DFT results

According to r2SCAN, Te_O in monoclinic ZrO2 in P2_1/c (+2 charge state, on the oxygen site with 3 zirconium neighbors between 2.05 and 2.16 Å) (remark: such values missed their lab check, which had only other elements) has an initial-state Zr 3d binding-energy shift from the perfect crystal (one atom 2.5 Å from the defect's centre, the lower in value of 2 sorts there) of 0.10 eV, an initial-state Zr 3d binding-energy shift from the perfect crystal (one atom 2.5 Å from the defect's centre, the higher in value of 2 sorts there) of 0.17 eV, an initial-state Zr 3d binding-energy shift from the perfect crystal (one atom 2.6 Å from the defect's centre) of 0.65 eV and an initial-state Zr 3d binding-energy shift from the perfect crystal (one atom 3.3 Å from the defect's centre) of 0.32 eV.